Simulation summary

[SOGGA] monoclinic Mo₄W₃Nb₄ (110) (space group C2/m), 13.3 Å film (remark: doubtful: it includes the strain energy of another functional's geometry): surface energy = 3.36 J/m²